Simulation summary

La4O5Te3Th (P4/nmm) / r2SCAN / dominant facet family's share of the equilibrium crystal shape (ECS) area: 86 % / flatness of the Wulff polyhedron: 12.60 / Wulff shape elongation: 1
KN4O2Zr5 (R-3m) / r2SCAN / dominant facet family's share of the equilibrium crystal shape (ECS) area: 73 % / Wulff shape elongation: 1 / equilibrium crystal shape (ECS) sphericity Ψ: 0.60
B4CsO10Tl3Zn2 (P-1) / r2SCAN / dominant facet family's share of the equilibrium crystal shape (ECS) area: 71 % / flatness of the Wulff polyhedron: 4.24 / Wulff shape elongation: 1.5 / nanoparticle formation energy (size 5 nm): -1.937 eV per atom
ZrNb2C3 (Immm) / r2SCAN (remark: 100% if the elements aren't told apart) / dominant facet family's share of the equilibrium crystal shape (ECS) area: 67 %
Sc5SiSe4 (I4/m) / r²SCAN+rVV10 (remark: 84% if the elements aren't told apart) / dominant facet family's share of the equilibrium crystal shape (ECS) area: 49 %
InMo8O16Rb (P-1) / r2SCAN / dominant facet family's share of the equilibrium crystal shape (ECS) area: 67 %
Sn2GeMo3O12 (Pnma) / r2SCAN / dominant facet family's share of the equilibrium crystal shape (ECS) area: 77 % / flatness of the Wulff polyhedron: 1.15
MgZr2N3 (Pnma) / r2SCAN (remark: 88% if the elements aren't told apart) / dominant facet family's share of the equilibrium crystal shape (ECS) area: 54 %
Ba24CsO24 (Cmmm) / r²SCAN+rVV10 / dominant facet family's share of the equilibrium crystal shape (ECS) area: 76 % / flatness of the Wulff polyhedron: 6.33 / Wulff shape elongation: 1.02 / nanoparticle formation energy (size 5 nm): -2.618 eV per atom
Ca3N26 (P-1) / r2SCAN (remark: with most of the surface rearranged) / dominant facet family's share of the equilibrium crystal shape (ECS) area: 50 % / nanoparticle formation energy (size 5 nm): -0.145 eV per atom
Al11O18Rb3 (Cm) / r²SCAN+rVV10 (remark: with most of the surface rearranged) / dominant facet family's share of the equilibrium crystal shape (ECS) area: 69 %
As18InSi54 (P-3m1) / r2SCAN / dominant facet family's share of the equilibrium crystal shape (ECS) area: 92 % / Wulff shape elongation: 1
Hf10La6S20Se6Tl (C2/m) / r2SCAN / dominant facet family's share of the equilibrium crystal shape (ECS) area: 83 % / flatness of the Wulff polyhedron: 8.1 / Wulff shape elongation: 1.14
AlCu2InSSe3 (P1) / r²SCAN+rVV10 / dominant facet family's share of the equilibrium crystal shape (ECS) area: 14 % / equilibrium crystal shape (ECS) sphericity Ψ: 0.92